DFT results

Ti4Co3IrRh4 (space group P2/c, monoclinic)
functional: DFT-PBEsol
V/N: 13.2 Å³/atom